{"compound": "Ir", "space_group": "Fm-3m", "system": "N trapped at a vacancy, N next to 3 Ir", "method": "r²SCAN", "shortest N-Ir distance [Å]": 1.99, "distance of N from the nearest ideal Ir site (a vacated one) [Å]": 1.01}